Simulation summary

Within r²SCAN, GaO3Sb (Pcca) is found to have an electron effective mass for density of states calculations of 0.38 m₀, an effective density of states in the conduction band at 300 K of 6e+18 cm⁻³, an E_CB2 − E_CB1 of 1.51 eV, a valence-band hole effective mass of 1.2 m₀, a hole DOS effective mass of 1.3 m₀ and a 300 K effective density of valence-band states NV of 3.8e+19 cm⁻³.
AuH2K (Pnma) was studied in r²SCAN, where its electron effective mass for density of states calculations equals 1.3 m₀, its effective density of states in the conduction band at 300 K equals 3.6e+19 cm⁻³, its E_CB2 − E_CB1 equals 0.18 eV, its valence-band hole effective mass equals 5.3 m₀, its hole DOS effective mass equals 7.5 m₀ and its 300 K effective density of valence-band states NV equals 5.1e+20 cm⁻³.
Ba3ZnO4 (R-3c) was studied in r²SCAN, where its electron effective mass for density of states calculations equals 1.6 m₀, its effective density of states in the conduction band at 300 K equals 5.1e+19 cm⁻³, its E_CB2 − E_CB1 equals 0.54 eV, its valence-band hole effective mass equals 1.7 m₀, its hole DOS effective mass equals 3.8 m₀ and its 300 K effective density of valence-band states NV equals 1.9e+20 cm⁻³.
Within r2SCAN+U, NaCeIn2Cl6 (C2/m) is found to have an electron effective mass for density of states calculations of 22 m₀, an effective density of states in the conduction band at 300 K of 2.6e+21 cm⁻³, an energy of the next same-spin conduction band above the lowest conduction band of 0.00 eV, a separation between the spin-up and spin-down conduction band minima of 0.36 eV, a hole DOS effective mass of 20 m₀ and a 300 K effective density of valence-band states NV of 2.2e+21 cm⁻³.
Ga2I3In (I4/mmm) was studied in r2SCAN+rVV10, where its electron effective mass for density of states calculations equals 0.76 m₀, its effective density of states in the conduction band at 300 K equals 1.7e+19 cm⁻³, its E_CB2 − E_CB1 equals 0.26 eV, its valence-band hole effective mass equals 0.26 m₀, its hole DOS effective mass equals 0.66 m₀ and its 300 K effective density of valence-band states NV equals 1.4e+19 cm⁻³.
CoCuIrO6 (P31c) was studied in r2SCAN+U, where its electron effective mass for density of states calculations equals 9.9 m₀, its effective density of states in the conduction band at 300 K equals 7.8e+20 cm⁻³, its energy of the next same-spin conduction band above the lowest conduction band equals 0.13 eV, its valence-band hole effective mass equals 6.1 m₀, its hole DOS effective mass equals 15 m₀ and its 300 K effective density of valence-band states NV equals 1.5e+21 cm⁻³.
Within r2SCAN+rVV10, Ag2GaInSe4 (I-4) is found to have an electron effective mass for density of states calculations of 0.086 m₀, an effective density of states in the conduction band at 300 K of 6.3e+17 cm⁻³, an E_CB2 − E_CB1 of 2.06 eV, a valence-band hole effective mass of 0.62 m₀, a hole DOS effective mass of 0.78 m₀ and a 300 K effective density of valence-band states NV of 1.7e+19 cm⁻³.
ordered BBr2Cl (Pm) was studied in r2SCAN+rVV10, where its electron effective mass for density of states calculations equals 3.7 m₀, its effective density of states in the conduction band at 300 K equals 1.8e+20 cm⁻³, its E_CB2 − E_CB1 equals 0.22 eV, its valence-band hole effective mass equals 2.5 m₀, its hole DOS effective mass equals 6.6 m₀ and its 300 K effective density of valence-band states NV equals 4.3e+20 cm⁻³.
AsH2LiO4 (Pna2_1) was studied in r²SCAN, where its electron effective mass for density of states calculations equals 0.59 m₀, its effective density of states in the conduction band at 300 K equals 1.1e+19 cm⁻³, its E_CB2 − E_CB1 equals 1.51 eV, its valence-band hole effective mass equals 17 m₀, its hole DOS effective mass equals 15 m₀ and its 300 K effective density of valence-band states NV equals 1.5e+21 cm⁻³.
Within r2SCAN+U+rVV10, CoF2·2H2O (P-1) is found to have an electron effective mass for density of states calculations of 47 m₀, an effective density of states in the conduction band at 300 K of 8.1e+21 cm⁻³, an energy of the next same-spin conduction band above the lowest conduction band of 0.61 eV, a hole DOS effective mass of 31 m₀, a 300 K effective density of valence-band states NV of 4.4e+21 cm⁻³ and an energy offset ΔE to the next same-spin valence band of 0.11 eV.
Within r²SCAN, Cs3AgSi4 (Pmmn) is found to have an electron effective mass for density of states calculations of 1.1 m₀, an effective density of states in the conduction band at 300 K of 2.8e+19 cm⁻³, an E_CB2 − E_CB1 of 0.00 eV, a valence-band hole effective mass of 0.53 m₀, a hole DOS effective mass of 4.0 m₀ and a 300 K effective density of valence-band states NV of 2e+20 cm⁻³.
Na2Sb2Se6Ti (C2/m) was studied in r2SCAN+rVV10, where its electron effective mass for density of states calculations equals 7.6 m₀, its effective density of states in the conduction band at 300 K equals 5.3e+20 cm⁻³, its E_CB2 − E_CB1 equals 0.00 eV, its valence-band hole effective mass equals 0.20 m₀, its hole DOS effective mass equals 0.64 m₀ and its 300 K effective density of valence-band states NV equals 1.3e+19 cm⁻³.